Computed values

γ-MoNi3 | GGA-PBEsol | D(E) averaged from about 0.2 eV below to about 0.2 eV above EF 0.797 states/eV per atom
CaGe2P2 (R-3m) | r²SCAN | D(E) averaged from about 0.2 eV below to about 0.2 eV above EF 0.066 states/eV per atom